Computed values

Crystal & Space group & System & Method & Remark & Result \\
\hline
aqueous cleavage of the Al-O bond of Al(OH)2(H2O)-OAl(OH)2(H2O) (a cluster model of Al2O3) by oxalic acid & - & 3 further explicit waters, etchant at 1 mol/L, a path on which the metal first binds the new group & LC-ωPBE-D3(BJ)/SMD//B3LYP-D4 & this method missed its lab check; the metal has fewer neighbors than in many solids, so may react far more easily than its film; the metal may hold too few waters; ωB97M-V's barriers on metals are below measured ones; forms with a further bridge, which can be much lower, were left out & activation free energy at 25 °C (largest rise from the reactants or any earlier minimum) 80.2 kJ/mol; decadic logarithm of the Eyring–Polanyi rate per bond in s⁻¹ at 25 °C with etchant at 1 mol dm⁻³ -1.3 \\
wurtzite ZnO & P63mc & Ag on Zn's site, in the growth that favours it most, with chemical potentials relative to the elements of 0 eV for Ag and -2.18 eV for Zn & r2SCAN with HSE06 band edges & not checked against measurements & defect formation energy ΔH_D,q (q = -1, E_F = E_V) 3.52 eV \\
polar orthorhombic (Pca21) Hf0.5Zr0.5O2 with La on 6.25% of the cation sites, Ti on 3.12% of the cation sites and compensating vacancies on 1.56% of the O sites & - & stress-free, one quasi-random Zr15Hf14La2TiO63 cell, uniform polarization reversal through the tetragonal structure & DFT (LDA) & not checked against measurements & transition-state energy for polarization switching, relative to the initial polar state 30.9 meV per formula unit; relative energy of the reversed state (initial state = 0, dopants not redistributed) 8.4 meV per formula unit; half the switched polarization along c 49.6 μC/cm2 \\
wurtzite-structure GaN with an overall cation-site Sc fraction of 41.7% and the dopants filling adjacent cation layers along c in turn & - & stress-free, Ga28Sc20N48 cell, uniform polarization reversal through the layered hexagonal structure & r2SCAN+rVV10 & not checked against measurements & transition-state energy for polarization switching, relative to the initial polar state 151.2 meV per formula unit; relative energy of the reversed state (initial state = 0, dopants not redistributed) -2.9 meV per formula unit \\
PtAl & P213, #198 & freestanding 0.98 nm thick membrane with (100) surface orientation, made, 8 atomic layers, both faces Al/Pt-terminated and cut 0.92 Å above the next Al/Pt layer & RPBE on rescaled r2SCAN geometries & - & g(E_F), electronic density of states per atom at the Fermi level 0.327 states/(eV atom) \\
gas-phase dissociation AlMe2(NMe2) → AlMe2 + NMe2 & - & - & ωB97M-V//ωB97X-D3(BJ) & not checked against measurements & bond dissociation energy (BDE) at 0 K 4.14 eV \\
β-Si3N4(0001) passivated by 6.0 NH2 and 6.0 NH per nm² & - & etch step (*N)2(*NH)SiF + HF(g) → (*N)(*NH)SiF2 + *NH (HF breaking the Si-N back bond (to *N), with a neighbouring group of the surface as the proton's relay), 1.50 nm² cell & ωB97M-V//r2SCAN+rVV10 & not checked against measurements & binding energy of the reactant on the surface before reaction (negative if bound) -0.66 eV; reaction energy referenced to the separated reactants 0.09 eV; ΔE_rxn (separated reactants → product, most favourable site found) -0.24 eV \\
CH2C(O)CHC(CH)O(ads) on Ru(10-11) & - & - & rev-vdW-DF2 & - & shortest C-Ru distance (adsorbate C, surface Ru) 2.05 Å; shortest O-Ru distance (adsorbate O, surface Ru) 2.10 Å; longest carbon-carbon bond length in the adsorbate 1.48 Å; longest C-O bond length in the adsorbate 1.37 Å \\
amorphous InZnO_x (In/Zn = 5/1) & - & In atom (bonded to 6 O at 2.07 to 2.37 Å), defect-free, quenched sample 2 & r2SCAN with semicore states & such values missed their lab check, which had only other elements; a learned potential made the glass & C_Q(¹¹⁵In) -171 MHz \\
amorphous InGaZnO4 of low density (5.53 g/cm³) & - & defect-free, quenched sample 2 & HSE06 ΔSCF on r2SCAN geometries & such values missed their lab check; a learned potential made the glass & shift in mean XPS binding energy difference (O 1s − In 3d), referenced to crystalline In2O3 0.23 eV; change in mean [BE(O 1s) − BE(Ga 2p)] vs. crystalline β-Ga2O3 -0.21 eV; shift in mean XPS binding energy difference (O 1s − Zn 2p), referenced to crystalline ZnO -0.29 eV \\
CoSi2 & Fm-3m, #225 & fluorite-type structure, in biaxial tension in (111), equal strains in the plane, free along its normal & DFT-r2SCAN & - & through-thickness strain at 0.8% equibiaxial strain -0.6 %; through-thickness strain at 2% equibiaxial strain -1.4 %; through-thickness strain at 4% equibiaxial strain -2.6 % \\
non-crystalline In–Ga–Zn oxide with [In]:[Ga]:[Zn] = 1:3:2 & - & O atom (bonded to 2 Ga and 2 Zn; to 2 Ga and 1 Zn without the defect; 3.16 Å from the defect) at an O vacancy (charge +2; the missing O was bonded to 2 In and 1 Zn; nearest metals In at 2.2 Å, In at 2.5 Å, Zn at 2.7 Å, Ga at 3.4 Å and Ga at 3.5 Å) & DFT-r2SCAN & such values missed their lab check; a learned potential made the glass; includes a lasting rearrangement of the glass & oxygen-17 quadrupolar coupling C_Q 3.48 MHz; quadrupole asymmetry parameter η 0.76 \\
amorphous Al2O3 with 7.2×10¹⁴ OH/cm² & - & MoOCl4 adsorbed on a full inhibitor layer of (dimethylamino)trimethylsilane (bound by SiMe3(NMe2) + H* → SiC3H9* + C2H7N; 2.7 per nm²), 1.11 nm² cell & rev-vdW-DF2//r2SCAN+rVV10 & not checked against measurements; one patch of a glass that a learned potential made; the slab has a lower form & molecular ΔE_ads (negative for binding) -0.62 eV \\
isolated neutral Sr–Hg atom pair & - & lowest electronic state found, relative to the separate atoms & scalar-relativistic LDA & not checked against measurements & V(r = 0.35 Å) 10286.3 eV; V(r = 0.4 Å) 7091.5 eV; V(r = 0.45 Å) 4981.3 eV; V(r = 0.5 Å) 3541.3 eV; V(r = 0.6 Å) 1920.5 eV; V(r = 0.7 Å) 1123.7 eV \\
reaction CH2NH* → CH2* + NH* on Al-terminated γ-TiAl(110) & - & - & r2SCAN+rVV10//rev-vdW-DF2 & not checked against measurements; the slab's lower magnetic state isn't used & reaction energy relative to isolated adsorbed species, without coadsorbate interactions -1.47 eV \\
reaction MoI* + H* → Mo* + HI* on Si-terminated hexagonal MoSi2(10-11) & - & - & rev-vdW-DF2 & this method missed its lab check & energy barrier measured from the isolated adsorbed reactants 2.42 eV \\